[HSE06 hybrid DFT] AlAs4GaIn2 (space group P3m1), under 3 GPa: calculated minimum direct band gap = 1.054 eV
[PET-OMAD-S+D3(BJ) (machine-learned potential)] HfS8SnZr2 (space group C2/m), -1.5% biaxial strain parallel to (001): volume = 21 Å3/atom